Computed values

| Crystal | Symmetry | Method | Result |
|---|---|---|---|
| tetragonal Ba2IrNSe | P4/mmm | r²SCAN+rVV10 | interband contribution to ε2 at 0.5 eV 0.00; interband contribution to ε2 at 0.75 eV 0.00; interband contribution to ε2 at 1 eV 0.17; interband contribution to ε2 at 1.25 eV 1.3; interband contribution to ε2 at 1.5 eV 2.6; interband contribution to ε2 at 2 eV 3.7 |
| Y2SiSe | I41/amd | r2SCAN meta-GGA | interband contribution to ε2 at 3 eV 9.5; interband contribution to ε2 at 5 eV 7.5 |